Computed values

When the gas-phase reaction SnMe3(NHiPr) → SnHMe3 + HN=CMe2 is calculated with PBE0-D3(BJ) (remark: not checked against measurements), the reaction enthalpy at 298 K is 81.9 kJ/mol and the reaction entropy at 298 K and 1 bar is 165 J/(mol K).
When In2O3 (Ia-3) doped on In sites at an atomic ratio Hf/(Hf + In) = 6.25% (1.9×10²¹ cm⁻³) (periodically repeated neutral dopants, site with 6 O neighbors and point symmetry 2, r2SCAN lattice constants of the pristine host, no SOC) is calculated with LAK on r2SCAN geometries (remark: not checked against measurements; another form is close in energy, and other methods may prefer it), the band velocity relative to the undoped band's (corrected for the array's band folding, at the Fermi surface) is 0.96, the spectral weight kept by the unfolded band (at the Fermi surface) is 95 %, the share of the band on Hf (at the Fermi surface) is 1.9 % and the share of the band on the replaced atom before doping (at the Fermi surface) is 3.4 %.
We ran TASK on O vacancy in the vicinity of the a-InGaZn4O7/a-Al2O3 interface (a-Al2O3 side, 3.0 Å from interface 1, site with 3 Al nearest neighbors) (remark: one site in one model; one charge is only metastable; the defect moves or rebonds away from this site; includes a wider rearrangement of the stack; not converged with the cell's size; a lower structure may be missing; the same calculation in HSE06 missed its lab check) and found that its transition level above valence band of amorphous InGaZn4O7 (+2/+1) is 4.25 eV.
We ran DFT (r2SCAN) on amorphous SnZnO_x with Sn/Zn = 1/1 (atomic ratio) (remark: a learned potential made the glass; not checked against measurements) and found that its mean electron effective mass is 0.225 m_e, its electronic dielectric constant is 4.25 and its density is 6.20 g/cm³.
When MoF6 adsorbed on the (0001) face of β-Si3N4 carrying 6.0 × 10¹⁴ cm⁻² NH2 and 6.0 × 10¹⁴ cm⁻² NH (coverage 0.67 per nm², reacted: split into MoNH2F5 (with NH2 from the surface, unbound) and F (on Si), 1 Mo-F bond opened) is calculated with rev-vdW-DF2//r2SCAN+rVV10 (remark: not checked against measurements; other products may be lower), the reactive adsorption energy from the gas (negative if exothermic) is -1.30 eV.
When an In atom (neighbours O at 2.08, 2.10, 2.13, 2.14 and 2.42 Å; nearest metal In at 3.16 Å; 3.72 Å from the defect) at interstitial H (charge +1; as a hydroxyl; nearest metals In at 2.6 Å, In at 2.6 Å, In at 3.0 Å, In at 3.1 Å and In at 3.2 Å) in In-Ga-Zn oxide (amorphous, 10:1:1 metal atomic ratio) is calculated with LAK on r2SCAN geometries (remark: such values missed their lab check, which had only other elements; a learned potential made the glass; includes a lasting rearrangement of the glass), the quadrupole coupling C_Q of ¹¹⁵In is -248 MHz and the field-gradient asymmetry η is 0.68.
When the gas-phase dissociation HfF4(py) → HfF4 + pyridine (py: pyridine) is calculated with ωB97M-V//ωB97X-D3(BJ) (remark: not checked against measurements), the bond dissociation energy at 0 K is 1.13 eV.
We ran PBEsol + Boltzmann transport on fcc Cu(111) slab with one S adsorbate atom per surface supercell (slab cell with in-plane area A = 89 Å^2) (remark: the same calculation in r2SCAN missed its lab check) and found that its diffuseness 1 - p of electron scattering (share of drift momentum lost, 0 if specular) is 0.447, its added resistivity times thickness per surface of a thick film is 5.17 μΩ cm nm, its diffuse-scattering cross-section per defect is 21.8 Å² and its rise in resistivity times thickness over the clean surface's, scaled to one defect per nm² is 2.52 μΩ cm nm.